First-principles data

Si2Cl6 adsorbed on amorphous Al2O3 with 7.2 OH per nm², coverage 0.90 per nm², intact | ωB97M-V//r²SCAN+rVV10 (remark: not checked against measurements; one small patch, and a learned potential made the glass; the surface is metastable, as it has a lower form; a bond of the surface opens) | binding energy to the surface (negative if bound) -1.50 eV